DFT results

[HISS] Y4STe5 (C2/m), on the lattice of Sc4STe5: N(E) within ~0.2 eV of EF = 0.156 states/eV per atom
[r²SCAN+rVV10] Ni4ReY (F-43m), lattice fixed to that of YMnNi4: N(E) within ~0.2 eV of EF = 0.786 states/eV per atom, spin polarization near the Fermi level = -67.41 %, maximum local spin moment = 1.970 μ_B